Simulation summary

Task: estimate the PBEsol ΔSCF on r2SCAN+rVV10 geometries result for a surface Cu atom (bonded to 9 Cu, and to O of the adsorbate; 0.1 Å above the adsorbate-free surface's top heavy atom) beside intact adsorbed acetic acid on clean Cu(111) (coverage = 1.14/nm2).
Answer: Cu 2p3/2 binding energy (referenced to the Fermi level, calibrated to one measured line) 932.46 eV and E_B(Cu 2p3/2) − E_B(substrate Cu 2p3/2) -0.35 eV

Task: estimate the r2SCAN ΔSCF on r2SCAN+rVV10 geometries result for a surface Cu atom (bonded to O; 2.8 Å below the adsorbate-free surface's top heavy atom) beside the adsorbed product of the step HfCl4 → HfCl3* + Cl* on clean Cu2O(111) (coverage = 0.81/nm2) (remark: its lab check passed, but had no case like this; another termination may be more stable; the surface is metastable, as it has a lower form; its calibration, in a metal, may not carry over; the product may have lower forms; less sure, as electrons probably drifted into a level that the hole pulls down; less sure for a transition metal in a compound).
Answer: Cu 2p3/2 binding energy (referenced to the vacuum level of the adsorbate-free surface, calibrated to one measured line) 937.40 eV